DFT results

With transition-state theory on rev-vdW-DF2//r2SCAN+rVV10, we obtain for the reaction [C2H3O2]* + MoO2(acac)2 → acac* + [C2H3O2]MoO2(acac)* (MoO2(acac)2 = bis(acetylacetonato)dioxomolybdenum) at a full inhibitor layer of acetic acid (bound by AcOH → C2H3O2* + ½ H2; 7.4 per nm²), less one molecule per cell, on bare W(110) (1.48 nm² cell, gas at 10 Pa) (remark: not checked against measurements; from a constrained structure, not a true saddle; its electronic state is in doubt; the final products' energy is unknown; with estimated vibrations) a log10(r_net / s⁻¹) per site at 150 °C, competing reactions neglected of -77.6, a log10(r_net / s⁻¹) per site at 250 °C, competing reactions neglected of -63.9 and a log10(r_net / s⁻¹) per site at 350 °C, competing reactions neglected of -54.6. Calculations on the reaction O-H* + GaMe3 → O-GaMe2* + CH4 (GaMe3 = trimethylgallium) at a full inhibitor layer of aniline (bound by aniline + OH* → C6H6N* + H2O; 4.2 per nm²), less one molecule per cell, on amorphous HfO2 with 6.7 OH per 100 Å² of surface (surface cell area 1.19 nm², p = 10 Pa) with transition-state theory on r2SCAN+rVV10 (remark: not checked against measurements; one patch of a glass that a learned potential made; with estimated vibrations) yield a log10(r_net / s⁻¹) per site at 150 °C, competing reactions neglected of -0.3, a log10(r_net / s⁻¹) per site at 250 °C, competing reactions neglected of -0.9 and a log10(r_net / s⁻¹) per site at 350 °C, competing reactions neglected of -1.3. With transition-state theory on HSE06-D3(BJ)//r2SCAN+rVV10, we obtain for the reaction Mo(PhEt)(PhEt·H)* + H2 → Mo(PhEt·H)(H2)* + PhEt (with the co-reactant's H-H bond parted) on methylated amorphous SiO2 (a model of SiOCH), with 2.8 Si-CH3 and 1.4 OH per nm², carrying the product of O-H* + Mo(PhEt)2 → O-Mo(PhEt)(PhEt·H)* (surface cell area 1.45 nm², p = 10 Pa) (remark: not checked against measurements; a lower path may exist; an approximate top, which may be no true saddle; its electronic state is in doubt; one patch of a glass that a learned potential made; the precursor's own reaction is doubtful; the slab may have a lower form; with estimated vibrations) a log10(r_net / s⁻¹) per site at 150 °C, competing reactions neglected of -9.8, a log10(r_net / s⁻¹) per site at 250 °C, competing reactions neglected of -7.4, a log10(r_net / s⁻¹) per site at 350 °C, competing reactions neglected of -5.7 and a log10(r_net / s⁻¹) per site at 450 °C, competing reactions neglected of -4.5. Calculations on the reaction [C4H10O3P]* + Mo(CO)6 → [C4H10O3P]Mo(CO)5* + CO at a full inhibitor layer of butylphosphonic acid (bound by BuPO3H2 → PC4H10O3* + ½ H2; 5.6 per nm²), less one molecule per cell, on bare (100) face of TiN (surface cell area 1.78 nm², p = 10 Pa) with transition-state theory on optB88-vdW//r2SCAN+rVV10 (remark: not checked against measurements; from a constrained structure, not a true saddle; its electronic state is in doubt; the final products' energy is unknown; with estimated vibrations) yield a log10(r_net / s⁻¹) per site at 150 °C, competing reactions neglected of -40.1, a log10(r_net / s⁻¹) per site at 250 °C, competing reactions neglected of -32.8 and a log10(r_net / s⁻¹) per site at 350 °C, competing reactions neglected of -27.8.